Calculated properties

| compound | symmetry | method | result |
|---|---|---|---|
| TiPH | F-43m, #216 | TM | density of states within about 0.2 eV of the Fermi level 0.610 states/eV per atom; mean Fermi velocity 2.584 10⁵ m/s |
| Mo4V2C3 | P31m, #157 | hybrid DFT (HSE06) | density of states within about 0.2 eV of the Fermi level 0.372 states/eV per atom; shear modulus (Hill average) 169.2 GPa; Young's modulus (Hill average) 424.4 GPa; elastic constant C11 555.7 GPa; elastic constant C12 133.3 GPa; elastic constant C13 174.2 GPa |